Simulation summary

InSiCN (P3m1) was studied in r²SCAN, where its elastic constant C44 equals 77.76 GPa, its Poisson's ratio (Hill average) equals 0.251, its longitudinal speed of sound in a polycrystal equals 7.535 km/s, its transverse speed of sound in a polycrystal equals 4.347 km/s and its elastic Debye temperature equals 617.2 K.

Sc5In4Ga (P4/mmm) was studied in SevenNet-0 (machine-learned potential), where its elastic constant C44 equals 22.77 GPa, its Poisson's ratio (Hill average) equals 0.411, its longitudinal speed of sound in a polycrystal equals 3.942 km/s, its transverse speed of sound in a polycrystal equals 1.534 km/s and its elastic Debye temperature equals 184.8 K.

Ru2Ir2Co (R3m) was studied in MACE-MPA-0 (machine-learned potential), where its elastic constant C44 equals 168.2 GPa, its Poisson's ratio (Hill average) equals 0.247, its longitudinal speed of sound in a polycrystal equals 6.088 km/s, its transverse speed of sound in a polycrystal equals 3.527 km/s and its elastic Debye temperature equals 487.4 K.

Measurements on CdGeP2 (I-42d) find a Debye temperature of 340 K (chalcopyrite). Within SevenNet-0 (machine-learned potential), chalcopyrite CdGeP2 (I-42d) is found to have an elastic constant C44 of 25.38 GPa, a Poisson's ratio (Hill average) of 0.348, a longitudinal speed of sound in a polycrystal of 4.470 km/s, a transverse speed of sound in a polycrystal of 2.156 km/s and an elastic Debye temperature of 253.0 K.